Computed values

According to DFT-r2SCAN, LiLuCuAl [F-43m] has an interband transition threshold of 0.66 eV, an αs (opaque sample) of 49 %, a visible light transmission (VLT) through a 10 nm film of 27 % and an average imaginary part of the interband relative permittivity (800–2500 nm) of 24.
At the r²SCAN+rVV10 level, TlSe-type InGaSe2 [I4/mcm] shows an interband transition threshold of 1.51 eV, an αs (opaque sample) of 65 %, a visible light transmission (VLT) through a 10 nm film of 40 %, a hyperbolic bandwidth of 0.00 eV and an average imaginary part of the interband relative permittivity (800–2500 nm) of 0.17.
At the DFT-r2SCAN level, ordered In0.5Ga0.5S [I4/mcm] shows an interband transition threshold of 0.38 eV, an αs (opaque sample) of 70 %, a visible light transmission (VLT) through a 10 nm film of 72 %, a hyperbolic bandwidth of 0.00 eV and an average imaginary part of the interband relative permittivity (800–2500 nm) of 8.6.
At the DFT-r2SCAN level, MnRhS4 [P21/c] shows an interband transition threshold of 0.65 eV, an αs (opaque sample) of 51 %, a visible light transmission (VLT) through a 10 nm film of 26 %, a hyperbolic bandwidth of 0.00 eV and an average imaginary part of the interband relative permittivity (800–2500 nm) of 12.
At the r²SCAN+rVV10 level, ordered Sr0.5Ca0.5As [P-62m] shows an interband transition threshold of 1.65 eV, an αs (opaque sample) of 68 %, a visible light transmission (VLT) through a 10 nm film of 38 %, a hyperbolic bandwidth of 0.00 eV and an average imaginary part of the interband relative permittivity (800–2500 nm) of 0.18.
According to DFT-r2SCAN, CuSi2P3 [Imm2] has an interband transition threshold of 1.71 eV, an αs (opaque sample) of 64 %, a visible light transmission (VLT) through a 10 nm film of 44 %, a hyperbolic bandwidth of 0.00 eV and an average imaginary part of the interband relative permittivity (800–2500 nm) of 0.53.
At the DFT-r2SCAN level, CaB6 [Pm-3m] shows an interband transition threshold of 2.49 eV, an αs (opaque sample) of 72 %, a visible light transmission (VLT) through a 10 nm film of 71 % and an average imaginary part of the interband relative permittivity (800–2500 nm) of 0.01.
According to r²SCAN+rVV10, Sc2Po3 [C2/m] has an interband transition threshold of 0.87 eV, an αs (opaque sample) of 58 %, a visible light transmission (VLT) through a 10 nm film of 32 %, a hyperbolic bandwidth of 0.00 eV and an average imaginary part of the interband relative permittivity (800–2500 nm) of 3.6.
At the DFT-r2SCAN level, Au2P3 [C2/m] shows an interband transition threshold of 0.38 eV, an αs (opaque sample) of 57 %, a visible light transmission (VLT) through a 10 nm film of 27 %, a hyperbolic bandwidth of 0.00 eV and an average imaginary part of the interband relative permittivity (800–2500 nm) of 5.1.
According to DFT-r2SCAN, ordered Hg0.2Cd0.8O [C2/m] has an interband transition threshold of 1.48 eV, an αs (opaque sample) of 79 %, a visible light transmission (VLT) through a 10 nm film of 68 %, a hyperbolic bandwidth of 0.00 eV and an average imaginary part of the interband relative permittivity (800–2500 nm) of 0.23.
At the r²SCAN+rVV10 level, Yb2Cs2SbP [P4mm] shows an interband transition threshold of 0.36 eV, an αs (opaque sample) of 76 %, a visible light transmission (VLT) through a 10 nm film of 73 %, a hyperbolic bandwidth of 0.00 eV and an average imaginary part of the interband relative permittivity (800–2500 nm) of 4.7.
According to DFT-r2SCAN, MgYSe2 [R3m] has an interband transition threshold of 1.29 eV, an αs (opaque sample) of 72 %, a visible light transmission (VLT) through a 10 nm film of 53 %, a hyperbolic bandwidth of 0.00 eV and an average imaginary part of the interband relative permittivity (800–2500 nm) of 1.1.
At the r²SCAN+rVV10 level, ZnBaP [C2/m] shows an interband transition threshold of 0.39 eV, an αs (opaque sample) of 66 %, a visible light transmission (VLT) through a 10 nm film of 44 %, a hyperbolic bandwidth of 0.00 eV and an average imaginary part of the interband relative permittivity (800–2500 nm) of 4.5.
According to DFT-r2SCAN, PdScSb [P63mc] has an interband transition threshold of 0.34 eV, an αs (opaque sample) of 54 %, a visible light transmission (VLT) through a 10 nm film of 23 %, a hyperbolic bandwidth of 0.00 eV and an average imaginary part of the interband relative permittivity (800–2500 nm) of 15.
At the r²SCAN+rVV10 level, Ga3AsTe3 [Cm] shows an interband transition threshold of 0.99 eV, an αs (opaque sample) of 65 %, a visible light transmission (VLT) through a 10 nm film of 41 %, a hyperbolic bandwidth of 0.00 eV and an average imaginary part of the interband relative permittivity (800–2500 nm) of 1.1.
At the r²SCAN+rVV10 level, SnHgSe [P3m1] shows an interband transition threshold of 0.64 eV, an αs (opaque sample) of 45 %, a visible light transmission (VLT) through a 10 nm film of 12 %, a hyperbolic bandwidth of 0.00 eV and an average imaginary part of the interband relative permittivity (800–2500 nm) of 11.